Calculated properties

According to r2SCAN+rVV10, Ba8Au3Zn (No. 166) has a Zn NQCC (absolute value) of 0.278 MHz and a highest nuclear quadrupole resonance frequency of zinc of 0.083 MHz.

At the r2SCAN with spin–orbit coupling level, FeNi12In3 (No. 123) shows a m_orb(Fe) for M ∥ c of 0.052 μ_B and a mL(Fe) with spins along the a direction of 0.049 μ_B.

At the r2SCAN+rVV10 level, SrLaAuTe3 (No. 62) shows a principal EFG component Vzz at the La site of 1.96 ×10²¹ V/m².

At the r2SCAN with HSE06 band edges level, the point defect Mg_i in dimagnesium silicate (No. 227) (optimal growth conditions for forming the defect) (remark: further charges may be stable) shows a defect formation energy of the +2 charge state for EF at the valence band edge of -3.27 eV and a defect formation energy of the +1 charge state for EF at the valence band edge of 1.75 eV.